Calculated properties

DFT (PBEsol) gives the monoclinic Zr<sub>2</sub>IrP (001) surface [No. 11] (21.2 Å thick) a vacuum work function of 2.49 eV. DFT (PBEsol) gives the tetragonal BaMg<sub>2</sub>Ge<sub>2</sub> (100) surface [No. 139] (6.9 Å thick) a vacuum work function of 3.57 eV. SCAN+rVV10 predicts that the orthorhombic Mg<sub>2</sub>Ir<sub>3</sub>Zn<sub>3</sub> (010) surface [No. 38] (11.8 Å thick) has a vacuum work function of 4.70 eV. r2SCAN meta-GGA predicts that the orthorhombic Ti<sub>2</sub>Pd<sub>3</sub> (110) surface [No. 63] (4.4 Å thick) has a vacuum work function of 3.96 eV.